r2SCAN+SOC predicts that a Sn atom occupying a Bi lattice site (Sn_Bi) in BiLaPd6 (P4/mmm, #123) (on 1 of 4 sublattice sites) (remark: doubtful: it includes the strain energy of another functional's geometry) has an energy of substitution of -1.18 eV. BLYP gives Pd6SnSr2 (C2/m, #12) an enthalpy of formation of -0.68 eV atom⁻¹. r2SCAN gives the (11-20) facet of Al2N2Ti3V (P3m1, #156) (5.9 Å thick layer) a γ_surf of 2.35 J/m^2. r2SCAN predicts that Lu substituting for Sc in AlB2-type ScB2 (P6/mmm) (1 in 18) has an average DOS within approximately ±0.4 eV of the Fermi level of 0.275 states/eV per atom. r2SCAN gives the (110) facet of Al2GeS (I-42d, #122) (9.9 Å thick layer) a γ_surf of 0.77 J/m^2. HISS gives the (10-10) surface of Mg6AuBi2 (P-62m) (13.2 Å film) a computed VBM–CBM gap of 0.00 eV. HSE06 predicts that As substituting for Ga in Ga2S2Te (I41md) (1 in 12) has a computed maximum bandgap in the neighbourhood of the Fermi energy of 2.367 eV and a computed gap between the highest occupied and lowest unoccupied levels of 2.367 eV. optB86b-vdW predicts that SeSiY2 (R-3m, #166) (remark: doubtful: it includes the strain energy of another functional's geometry) has an enthalpy of formation of -1.39 eV atom⁻¹. r2SCAN predicts that the (10-11) facet of C2Ta3 (R-3c, #167) (9.0 Å thick layer) has a ⟨dNN⟩ of 2.119 Å, a film thickness (nucleus to nucleus) of 7.881 Å and a separation of the closest pair of atoms of 2.039 Å. HSE06 predicts that the (11-20) facet of Al2C2NbZr3 (P3m1, #156) (8.1 Å thick layer) (remark: doubtful: it includes the strain energy of another functional's geometry) has a γ_surf of 2.27 J/m^2. LDA gives the (001) surface of Ti3Zn2N (P4132) (8.4 Å film) an average DOS within approximately ±0.2 eV of the Fermi level of 1.029 states/eV per atom. HSE06 predicts that Ge2O5Zn (C2/c, #15) has an enthalpy of formation of -1.69 eV atom⁻¹.